Fe2Co3Ga (space group No. 12) by HSE06 -> calculated band gap Eg 0.00 eV
YGeSi (space group Cmcm) by r2SCAN -> min. optical phonon freq. at Γ (imag. as negative) 82.40 cm^-1